Simulation summary

dissociation of adsorbed CH3NCH2 into CH3NCH* and H* on Al-terminated Al3Ti(110) by rev-vdW-DF2 (remark: this method missed its lab check) -> activation energy from the adsorbed reactant 0.51 eV, saddle-point energy with respect to the gaseous reactant -0.86 eV
CH3NH2* dissociation into CH3* and NH2* on Ni(111) by rev-vdW-DF2 (remark: this method missed its lab check) -> activation energy from the adsorbed reactant 1.82 eV, saddle-point energy with respect to the gaseous reactant 0.67 eV
TiF* ⟶ Ti* + F* dissociation on the Si-terminated (111) facet of TiSi2 (C54 phase) by optB88-vdW//rev-vdW-DF2 (remark: the same calculation in rev-vdW-DF2 missed its lab check) -> activation energy from the adsorbed reactant 1.03 eV
the reaction CCCCC* → CCCC* + C* on Ru(10-15) by optB88-vdW//rev-vdW-DF2 (remark: the same calculation in rev-vdW-DF2 missed its lab check) -> activation energy from the adsorbed reactant 1.10 eV
decomposition of adsorbed SiH2N(C(CH3)(NCH3))(CH3) to adsorbed SiHN(C(CH3)(NCH3))(CH3) and adsorbed H over the Co/Si-terminated (100) surface of CoSi by RPBE//rev-vdW-DF2 -> activation energy from the adsorbed reactant 0.43 eV
W(110) surface reaction cyclo[CH(O)CH2CH2CHCHCH]* → 1,3-cyclohexadiene* + O*, chd: 1,3-cyclohexadiene by r2SCAN+rVV10//rev-vdW-DF2 (remark: the same calculation in rev-vdW-DF2 missed its lab check) -> activation energy from the adsorbed reactant 0.31 eV
the reaction CCHCHCHCO* → CCHCHCHC* + O* on Rh(111) by r2SCAN+rVV10//rev-vdW-DF2 (remark: the same calculation in rev-vdW-DF2 missed its lab check; the slab's lower magnetic state isn't used) -> activation energy from the adsorbed reactant 1.49 eV
MoO2Cl2(a) → MoO2Cl(a) + Cl(a) on the Mo(110) surface with a preadsorbed silicon density of 10.7 atoms/nm², surface cell area 1.12 nm² by rev-vdW-DF2 (remark: this method missed its lab check on clean surfaces' barriers; an adsorbed state may be short-lived) -> activation energy from the adsorbed reactant 0.29 eV